fluorine-terminated m-ZrO2(-111) with a F surface density of 18.0 nm⁻², top Zr atom (originally bonded to already come out onto the surface, 6.4 Å from its site, and has 6 F) carrying 1 Br (the surface has 1 F fewer), in a rebuilt form of the surface, 1.33 nm² cell; r2SCAN+rVV10 (remark: a state may be metastable; the surface has many rebuilt forms, and lower ones may exist; the surface is metastable, as it has a lower form); Bader charge q of the zirconium atom: 2.71 e; Δz(Zr), outward positive: 0.00 Å; shortest Zr–surface bond length: 2.20 Å; CN of Zr to the surface (remaining bonds, excluding ligands): 3
gallium antimonide, Zr_Ga; r2SCAN+rVV10; zirconium Bader net charge at a total defect charge of +1: 1.56 e; zirconium Bader net charge at a total defect charge of 0: 1.43 e